Calculated properties

Crystal  Space group  System  Method  Lattice constant a [Å]  Lattice constant b [Å]  Lattice constant c [Å]  Density [g/cm³]  Mean distance to the nearest neighbour [Å]  Shortest distance from As to its first shell of neighbours [Å]
InGa3P2As2  #25  (001) biaxial strain, ε = -0.5%  DFT-PBEsol  3.966  3.978  11.41  4.943  2.419  2.436